With PET-OMAD-S (machine-learned potential), we obtain for a neutral silicon vacancy defect (site 5 of 5) in C1 Si5 (P3m1, trigonal) (24-atom simulation cell, Si-rich chemical potentials) a formation enthalpy of 2.26 eV.